Rh₂AsSb (P2₁/c), substitutional bismuth impurity at the arsenic site, Bi doping level: 25% | rVV10 | mean density of states in a window of roughly ±0.4 eV centred on E_F 0.520 states/eV per atom
Cu (copper) (C2/m), substitutional palladium dopant (site 1 of 2), 1 of 27 replaced | WC | mean density of states in a window of roughly ±0.4 eV centred on E_F 0.266 states/eV per atom
La₈Sn₅Te (I4̄), neutral tin on the lanthanum site (site 1 of 2), periodic cell with 28 atoms | LDA | mean density of states in a window of roughly ±0.4 eV centred on E_F 0.705 states/eV per atom
Sn₇Ge₂Si₇ (P2), neutral tin vacancy (site 1 of 5), periodic cell with 32 atoms | PBEsol (remark: doubtful: a label or description may not fit the structure that was computed) | mean density of states in a window of roughly ±0.4 eV centred on E_F 0.197 states/eV per atom